Computed values

We ran r2SCAN+U on tetragonal Ni₂(PO₄)F (space group I4₁/amd) and found that its formation energy is -2.07 eV/atom.
When tetragonal LaOsSi₃ (space group I4mm) is calculated with GGA-PBE, the density is 7.43 g/cm³, the energy above competing phases is -20 meV/atom, the cohesive energy is 5.90 eV/atom and the states at Fermi level is 0.40 per eV per atom.
When TaIrB (space group Pmma) is calculated with GGA-PBE, the shear modulus is 142 GPa and the Young's modulus is 368 GPa.
When hexagonal TiFe (space group P6₃/mmc) is calculated with r²SCAN, the magnetic moment is 0.57 μB/atom.